{"formula": "tetragonal Ce₂BiO₂", "sg": "I4/mmm", "case": "(100) biaxial strain, ε = -3%", "xc": "DFT-PBEsol", "DOS near EF (about ±0.2 eV) [states/eV per atom]": 1.908, "near-EF spin polarization [%]": 90.67, "maximum site-projected spin moment [μB]": 0.542, "elastic strain energy [meV per atom]": 17.61, "avg. in-plane stress (+ = tension) [GPa]": -4.751}
{"formula": "tetragonal AlVO₄", "sg": "I4₁/a", "xc": "DFT-HSE06", "theoretical Eg (direct) [eV]": 3.548}
{"formula": "SnZnS2", "sg": "P-6m2", "xc": "SevenNet-0 (machine-learned potential)", "remark": "doubtful: it includes the strain energy of another functional's geometry", "formation energy [eV per atom]": -0.4}
{"formula": "ordered In₀.₅Ga₀.₅Se", "case": "nanosheet, uniaxial strain εxx = +1.6%, x ∥ shortest lattice vector", "xc": "HSE03", "theoretical Eg (direct) [eV]": 2.000}
{"formula": "ordered MoSe₀.₅S₁.₅", "case": "nanosheet, uniaxial strain εxx = +2.4%, x ∥ shortest lattice vector", "xc": "GLLB-SC", "remark": "doubtful", "mh* (harmonic average over directions) [m_e]": 0.567}
{"formula": "orthorhombic Ga₃P₂As", "sg": "C222", "xc": "DFT-PBEsol", "energy relative to the I4̄m2 ordering [meV per atom]": -0.441}
{"formula": "In2GeSiO7", "sg": "Cm", "case": "+1.5% uniaxial strain along [100]", "xc": "DFT-PBEsol", "unit cell dimension a [Å]": 6.699, "unit-cell parameter b [Å]": 8.728, "c-axis length [Å]": 4.832, "density [g cm⁻³]": 5.323, "mean distance to the closest neighbouring atom [Å]": 1.764, "minimum first-shell distance around O [Å]": 1.618}
{"formula": "tetragonal La₂TiRuO₆", "sg": "P4/mmm", "xc": "WC", "remark": "doubtful: it includes the strain energy of another functional's geometry", "formation energy [eV per atom]": -2.7}
{"formula": "NbS₂", "case": "nanosheet, strained +6% along both in-plane axes", "xc": "revPBE", "lowest optical-branch frequency at the BZ center (negative for an imaginary mode) [1/cm]": 157.6}
{"formula": "orthorhombic RuB₄", "sg": "Pnnm", "case": "under 8 GPa pressure", "xc": "DFT-r2SCAN", "DOS near EF (about ±0.2 eV) [states/eV per atom]": 0.225}
{"formula": "orthorhombic Re₂FeCu", "sg": "Pmm2", "case": "uniaxially strained by -3.6% along [001]", "xc": "vdW-DF-cx", "magnetic moment per atom [Bohr magnetons per atom]": 0.3}
{"formula": "orthorhombic SiTeO₄", "sg": "Cmmm", "xc": "DFT-PBEsol", "remark": "doubtful: the gap is so narrow that the bands may be inverted", "mh* (harmonic average over directions) [m_e]": 0.487}